Computed values

1. CsNaLiAlO3 [Ama2]: r²SCAN heat of formation -2.25 eV atom⁻¹
2. Zr32O9N27 [R-3m]: r²SCAN heat of formation -2.22 eV atom⁻¹
3. Ba2Y8Fe13 [P-3m1]: r²SCAN net magnetic moment μ 1.04 μB/atom
4. Li2Nb3O6H [P-6m2]: r²SCAN heat of formation -2.42 eV atom⁻¹
5. Cr2HfO8 [P-1]: r²SCAN+rVV10 net magnetic moment μ 0.00 μB/atom
6. BAs [P6_3mc]: r²SCAN modulus of rigidity (G) 138 GPa, Young's modulus of elasticity 312 GPa [experiment: BAs (cubic, F-43m): Young's modulus 388 GPa (single crystal); BAs (zincblende, F-43m): shear modulus 128 GPa (single crystal, averaged)]
7. Mg13Cd4Al12 (310) [I-43m]: r²SCAN surface energy per unit area 0.76 J m⁻²
8. Hf3N4 [C2/c], He interstitial defect: r²SCAN E_b of one added He atom -0.64 eV, lattice volume expansion due to a single helium interstitial 1.9 Å³, change in total magnetic moment of the cell on adding one He atom 0.00 μ_B